Formula	System	Functional	Remark	Width of a shear domain wall (Frenkel-Kontorova model) [nm]
a bilayer of WSiGeN4 (N-Ge-N-W-N-Si-N from the bottom) on WSiGeN4 (N-Si-N-W-N-Ge-N from the bottom) sliding from AbBcBbA BcCaCcB to AbBcBbA CaAbAaC stacking	sites lettered from the bottom, anions in capitals	rev-vdW-DF2	the same calculation in r2SCAN+rVV10 missed its lab check	7.13
a bilayer of MoSSe (S-Mo-Se from the bottom) on MoSSe (Se-Mo-S from the bottom) sliding from AbA BcB to AbA CaC stacking	under a vertical pressure of 4 GPa, sites lettered from the bottom, anions in capitals	rev-vdW-DF2	the same calculation in r2SCAN+rVV10 missed its lab check; sensitive to the choice of valence shells	2.40
bilayer of α-In<sub>2</sub>Se<sub>3</sub>-type In<sub>2</sub>S<sub>3</sub>, top layer fourfold side down and bottom layer fourfold side up, sliding from AcBbA BcCaB to AcBbA CaAbC stacking	-2% in-plane biaxial strain, sites labeled bottom to top, uppercase for anions and lowercase for cations	r2SCAN+rVV10	this method missed its lab check; a layer's own planes slip at some shifts, so it may keep its form only by symmetry	3.84